crystal & symmetry & case & functional & result & measured \\
\hline
NbAs & P4/nmm & - & HISS & lowest ω_opt(Γ) (< 0 if imaginary) 112.5 cm^-1 & - \\
Mg₅SSeTe₃ & R3m & - & PET-MAD-S 1.6 (machine-learned potential) & formation enthalpy -1.23 eV atom⁻¹ & - \\
Ni₂YGe₂ & I4/mmm & - & PET-OMAD-S (machine-learned potential) & volume 15.6 Å3/atom & - \\
Mo & Im-3m & +1.6% biaxial strain in the (111) plane & PBEsol & phonon resistivity ρ_ph perpendicular to c at room temperature 5.704 uOhm cm; c-axis ρ_e-ph at room temperature 5.633 uOhm cm; e-ph coupling constant 0.439; mean free path of electrons at room temperature 12.17 nm & unstrained Mo (Im-3m): resistivity 5.2 μΩ cm (293 K); unstrained Mo (bcc, Im-3m): resistivity 5.2 μΩ cm (273 K), electron–phonon coupling constant 0.41 \\